Calculated properties

With DFT-PBEsol, we obtain for a 2D slab of MoSSe3Te2W2 an energy of mixing from W2MoS3Se3 and W2MoTe3Se3 as such sheets of 2.988 meV/atom.

With Stillinger-Weber (force field), we obtain for a 2D slab of MoS2Se3TeW2 an energy of mixing from W2MoS3Se3 and W2MoTe3Se3 as such sheets of -13.41 meV/atom.